Calculated properties

Calculations on tetragonal ZnCu2GeTe4 in I-4 with BEEF-vdW yield a formation energy of -0.2 eV per atom.
With r2SCAN meta-GGA, we obtain for tetragonal OsKCsO4 in I-4 a formation energy of -1.5 eV per atom.
With AM05, we obtain for orthorhombic AlGa3AsSbP2 in Pmm2 a formation energy of -0.3 eV per atom.
Calculations on monoclinic AlYSi2O7 in C2 with r2SCAN meta-GGA yield a formation energy of -3.3 eV per atom.
With PET-OMAD-S (machine-learned potential), we obtain for Cs2Li2ZrSe4 in C222 a formation energy of -1.3 eV per atom.
With DFT (PBEsol), we obtain for tetragonal TlGaCu2S4 in I-42m a formation energy of -0.4 eV per atom.
With SevenNet-0 (machine-learned potential), we obtain for tetragonal CdMgBa4 in P4/mmm a formation energy of -0.2 eV per atom.
With r2SCAN meta-GGA, we obtain for trigonal Yb2O2Se in P-3m1 a formation energy of -2.8 eV per atom.
Calculations on cubic In4Mo in Im-3m with MACE-MPA-0 (machine-learned potential) yield a formation energy of 0.1 eV per atom.
With SOGGA, we obtain for monoclinic CdCu2GeS2Te2 in C2 a formation energy of -0.2 eV per atom.
With DFT-LDA, we obtain for tetragonal In2Pd in I4/mcm (remark: doubtful: it includes the strain energy of another functional's geometry) a formation energy of -0.4 eV per atom.
Calculations on tetragonal CrRb2H5 in P4/mmm with DFT (PBEsol) (remark: not the ground state) yield a formation energy of -0.1 eV per atom.
Calculations on orthorhombic Al2In2P3Sb in Pmm2 with vdW-DF-C09 (remark: doubtful: it includes the strain energy of another functional's geometry) yield a formation energy of -0.3 eV per atom.
Calculations on trigonal GaSnAgF6 in P312 with optB88-vdW (remark: doubtful: it includes the strain energy of another functional's geometry) yield a formation energy of -2.3 eV per atom.
Calculations on rhombohedral GaZnIrSr in R3m with DFT (PBEsol) yield a formation energy of -0.3 eV per atom.
With HSE06 hybrid DFT, we obtain for orthorhombic InAlNi8Sc2 in Immm a formation energy of -0.3 eV per atom.